Formula & Symmetry & Functional & Density [g/cm³] & Mean distance to the nearest neighbour [Å] & Lattice constant a [Å] & Lattice constant c [Å] & Mean distance from the Se site to its 6 nearest neighbours [Å] \\
\hline
Pb$_6$ZnSe$_7$ & R$\bar{3}$m & DFT-PBEsol & 8.236 & 2.973 & 4.227 & 72.77 & 2.997 \\